harmonic transition-state theory on r²SCAN+rVV10//rev-vdW-DF2 gives the decomposition of SiH₂Cl₂* to SiH₂Cl* + Cl* over silicon-terminated NbSi₂(101̄2) with preadsorbed fluorine (16.3 atoms/nm²) (lateral cell area: 1.53 nm²) (remark: the same calculation in rev-vdW-DF2 missed its lab check on clean surfaces' barriers; the surface itself rearranges; the layer rearranges into a lower form than its reference; it may split as it lands; the layer has a lower arrangement that the search missed; the barrier may be far too high, as the path may not begin at the reactant's lowest pose; counts from the reactant's rearranged layer; the top may be too high, as its layer is in a higher form than the reactant's; may include a further rebuilding of the surface) a log10(k_1/s⁻¹), forward step, T = 200 °C of -50.9, a log10(k_1/s⁻¹), forward step, T = 300 °C of -39.9 and a log10(k_1/s⁻¹), forward step, T = 400 °C of -32.1.

DFT (r2SCAN) gives K on Zn's site in MgZnO2 (Pmc21) (an ordered alloy) a no. of unpaired e⁻ (charge 0) of 1 and a no. of unpaired e⁻ (charge -1) of 0.0.

r²SCAN+rVV10 predicts that the band of the rock of CH2 bonded to C and Si (mixed with the rock of CH2 bonded to two C; one mode per cell) at the reacting site after the step N-H* + Si(nPr)(OMe)3 → N-Si(nPr)(OMe)2* + MeOH on NH₂/NH-terminated β-Si₃N₄(0001) (6.0 NH₂ nm⁻², 6.0 NH nm⁻²) (A_cell = 1.5 nm²) (remark: not checked against measurements; the product may have lower forms) has a surface-normal component of the infrared intensity per cell of 5.2 km/mol.

ωB97M-V/SMD//B3LYP-D4 with 12 explicit outer waters gives aqueous [Pt(CH3N5)(OH)4(H2O)] (octahedral, singlet, ligand bound by 1 ring N, protonated at ring N; ligand, in any protonation state: 5-aminotetrazolate) a total IAO charge on the outer water molecules of -0.11 e.

LAK on r²SCAN geometries predicts that an O atom (bonded to 3 Ga; 3.41 Å from the defect) at interstitial H (charge +1; as a hydroxyl; nearest metals Ga at 2.3 Å, Ga at 2.4 Å, Ga at 2.4 Å, Ga at 2.5 Å and Ga at 2.9 Å) in Ga₂O₃ in the amorphous phase (remark: such values missed their lab check; a learned potential made the glass) has a ¹⁷O quadrupole coupling C_Q (eQV_zz/h) of 5.49 MHz.

DFT (r2SCAN) gives Ta at the Σ5 (310)[001] symmetric tilt grain boundary in fcc Ir (one solute atom per 0.94 nm²) (remark: not checked against measurements) an E(solute at its most stable site on either fracture surface) − E(solute on a substitutional site in bulk Ir) of -0.32 eV.

r²SCAN+rVV10 predicts that single Pb atom on freestanding monolayer 1H-WSe₂ with one W and three adjacent Se atoms removed from the upper face (adsorbed from below) (remark: this method missed its lab check) has a height above the mid-plane of the sheet of -2.79 Å.

ωB97M-V/SMD//B3LYP-D4 predicts that silicon cluster Si(OH)₃-SiH₂F, first transition state of aqueous Si-Si bond oxidation by HO₂⁻ (3 further explicit waters, etchant at 1 mol/L, multistep oxidation; at this point: Si-O forms and H transfer) has a Si-Si WBO (bond to leaving group) of 0.85, an intrinsic atomic orbital partial charge on the central silicon atom of 1.51 e and an IAO atomic charge on the departing Si atom of 0.75 e.

DFT (r2SCAN) predicts that an O atom (bonded to 1 Ga and 2 Zn; 3.32 Å from the defect) at an O vacancy (charge +2; the missing O was bonded to 3 Ga; nearest metals Ga at 2.1 Å, Ga at 2.1 Å, Ga at 2.6 Å, Ga at 2.8 Å and Zn at 2.9 Å) in a-GaZnO (Ga:Zn = 2:1) (remark: not checked against measurements; a learned potential made the glass; without the cell's charged background, about 0.2 eV higher per unit of positive charge; with the core hole its sign may differ) has an O 1s binding energy shift in the initial-state approximation, relative to the O mean in the pristine film of -0.56 eV and an initial-state contribution to the O 1s binding energy shift, referenced to the same atom with no defect present of 0.04 eV.

DFT (r2SCAN) predicts that a Si dangling bond bonded to two O atoms and one Si atom near the interface between SiO₂ and Si(001) in model 2 (0.9 Å into the amorphous SiO2 from interface 1, total charge 0, reaction: Si-F + H2O → Si-OH + HF) (remark: one path at one site in one model; the products have a lower arrangement; not checked against measurements) has an E_a,rev of 0.89 eV and an energy change of the reaction (products minus reactants) of 0.43 eV.

r²SCAN+rVV10//rev-vdW-DF2 predicts that adsorbed CH₃CH₂OH → adsorbed CH₂CH₂OH + adsorbed H on Ru(0001) bearing 3.1 Me-amd ligands per nm² (1.59 nm² cell, Me-amd: N,N'-dimethylacetamidinate) (remark: the same calculation in rev-vdW-DF2 missed its lab check on clean surfaces' barriers; it binds differently on the clean surface; the clean surface's cell may differ in width) has a change in transition-state energy from the clean surface, with both energies relative to the gas of 0.85 eV.

DFT-PBEsol predicts that the band of the bend of OH bonded to Si (one mode per cell) at the reacting site before the step Hf-O-H* + GaMe3 → Hf-O-GaMe2* + CH4 (earlier: HfCl4 binds at O-H and loses Cl as HCl, then H2O replaces the grafted group's Cl with OH, releasing HCl (three times)) on hydroxylated α-cristobalite SiO₂(101) (single silanols, 4.9 OH/nm²) (A_cell = 1.6 nm²) (remark: not checked against measurements; rough, from few k-points) has a per-cell infrared absorption intensity summed over x and y in the surface plane of 41 km/mol.

DFT (r2SCAN) gives an O atom (bonded to 1 In, 1 Ga and 2 Zn; 3.24 Å from the defect) at an O vacancy (charge +2; the missing O was bonded to 2 In and 1 Ga; nearest metals Ga at 2.3 Å, In at 2.5 Å, Zn at 2.6 Å, In at 2.9 Å and Zn at 3.2 Å) in melt-quenched amorphous InGaZnO₄ (quench rate 3 K/ps) (remark: not checked against measurements; a learned potential made the glass; includes a lasting rearrangement of the glass; without the cell's charged background, about 0.2 eV higher per unit of positive charge; with the core hole its sign may differ) an O 1s binding energy shift in the initial-state approximation, relative to the O mean in the pristine film of 0.41 eV and an initial-state contribution to the O 1s binding energy shift, referenced to the same atom with no defect present of 0.55 eV.

r²SCAN+rVV10 predicts that wurtzite AlN with Ca on 8.33% of the cation sites and Zr on 8.33% of the cation sites ((0001) film at -2% biaxial strain, one quasi-random Al40Ca4Zr4N48 cell, uniform polarization reversal through the layered hexagonal structure) has a volume per cation at the transition state of 20.22 Å3, a (c/a)_TS of 1.505 and a calculated VBM–CBM gap (at the transition state) of 2.2 eV.

HSE06 on r²SCAN geometries gives cubic AlSb (F4̄3m) ([100] tensile deformation with full transverse and shear relaxation) (remark: the same calculation in r2SCAN missed its lab check) an ideal tensile strength estimated at the r2SCAN peak strain of 18.0 GPa.

DFT (r2SCAN) predicts that an O atom (bonded to 2 In and 1 Ga; 3.07 Å from the defect) at an O vacancy (charge +2; the missing O was bonded to 4 In; nearest metals In at 2.3 Å, In at 2.4 Å, In at 2.5 Å, In at 2.8 Å and In at 3.0 Å) in a-InGaO (In:Ga = 2:1) (remark: such values missed their lab check; a learned potential made the glass) has a ¹⁷O quadrupole coupling C_Q (eQV_zz/h) of 6.00 MHz and an EFG tensor asymmetry of 0.68.